formula; symmetry; case; functional; result
tetragonal Hg2 Si1 Te4; I-42m; -; DFT (r2SCAN); V/N 34.7 A^3/atom
(101) tetragonal Ca1 In2 Pd4 surface; I4/mcm; 11.6 Å film; DFT (PBEsol); vacuum work function 4.08 eV
wurtzite AlN; P63mc; Li at the Al position, 1 in 36; DFT (PBEsol); substitutional energy 5.90 eV
hexagonal Ca1 La1 Mg6; P-6m2; -; DFT (r2SCAN); electronic DOS in a window of about ±0.4 eV centered on the Fermi energy 0.699 states/eV per atom